When the Li–S complex (Li$_{Ga}$–S$_{O}$) in monoclinic gallium(III) oxide (lowest-energy structure taken separately for each charge) is calculated with HSE06 (remark: not checked against measurements), the shift of the defect formation energy on -1.5% hydrostatic volume change, q = +2, Fermi level pinned at the valence band maximum is 217 meV, the shift of the defect formation energy on +1.5% hydrostatic volume change, q = +2, Fermi level pinned at the valence band maximum is -229 meV, the formation enthalpy change of the defect in charge state +2 with -2% equibiaxial strain in the (001) plane, Fermi energy at the valence-band edge is 40 meV, the formation enthalpy change of the defect in charge state +2 with +2% equibiaxial strain in the (001) plane, Fermi energy at the valence-band edge is 80 meV, the ΔE^f (q = +2, E$_F$ = E$_v$, σ ∥ [100], ε = -1%) is -83 meV and the ΔE^f (q = +2, E$_F$ = E$_v$, σ ∥ [100], ε = +1%) is 85 meV.
We ran HSE06 on a substitutional Ti impurity at the Ga site (Ti$_{Ga}$) in cubic gallium antimonide (lowest-energy structure taken separately for each charge) (remark: not checked against measurements) and found that its hydrostatic strain-induced shift in formation energy for charge state q = 0 at ΔV/V = -1.5% is 41 meV, its hydrostatic strain-induced shift in formation energy for charge state q = 0 at ΔV/V = +1.5% is -39 meV, its ΔE$_f$ at -2% biaxial strain in the (001) plane, lowest-energy defect orientation, q = 0 is 8 meV, its ΔE$_f$ at +2% biaxial strain in the (001) plane, lowest-energy defect orientation, q = 0 is -98 meV, its strain-induced shift in formation energy for the lowest-energy defect orientation, uniaxial stress along [110], -1% strain, q = 0 is 3 meV and its strain-induced shift in formation energy for the lowest-energy defect orientation, uniaxial stress along [110], +1% strain, q = 0 is -22 meV.